Calculated properties

compound  space group  case  functional  remark  E_vac − EF [eV]
Pd2CuIn (100) surface  I4/mmm  film thickness 6.1 Å  vdW-DF3-opt1  -  4.7
AgSbGa2S5  -  Sn substituting for Sb in a sheet, 1 in 4  r2SCAN  doubtful  4.1
AgAl (001) surface  Fd-3m  film thickness 10.0 Å  r2SCAN+D4  -  4.4
FeCo5  -  (010)-cut slab, t ≈ 10 Å, outermost Co atoms replaced with Ni  vdW-DF2  -  4.4
YRuSn2  Cmcm  (001) surface, 3.7 Å film  MS0  -  4.1
AsSeCl  P3m1  two-dimensional structure, layer count 3  PBEsol+D3(BJ)+SOC  doubtful  4.1
Ca2RhZn3  -  (10-10)-cut slab, slab thickness of about 9 Å, surface indexed in the ordered cell  r2SCAN  -  2.6
inverse trirutile Cr2TeO6 (001) surface  -  film thickness 4.6 Å  PBEsol  doubtful  5.1
Mg5NiZn4  P4/mmm  (110) surface, 9.0 Å film  WC  doubtful: the cells may differ in a second way, such as a distortion that only some of them made, so their differences needn't come from the stated change  3.4
SrCuGe  I41md  (110) surface, 7.6 Å film  PBEsol  -  3.4
Hf4CoBi2 (101) surface  I4/mcm  film thickness 11.5 Å  PBEsol  -  3.7
BaPd2Ge (11-20) surface  P63/mmc  film thickness 10.9 Å  BLYP  -  2.4